Crystal; Space group; Case; Functional; Remark; Result
MoTi2C2Si; P-6m2, no. 187; neutral Ti interstitial (Ti_i), 48 atoms per supercell, pure elements as reference; DFT-HSE06; doubtful: it includes the strain energy of another functional's geometry; defect formation enthalpy ΔH_f 0.6 eV
In2Zn2Sc2YLa; P-4m2, no. 115; -; DFT-r2SCAN; -; "crystal density 5.869 g/cc; average nearest-neighbour interatomic distance 3.112 Å; a-axis length 5.100 Å; c-axis length 7.378 Å; average bond length from Y to its 8 closest atoms 3.084 Å; average bond length from La to its 8 closest atoms 3.213 Å"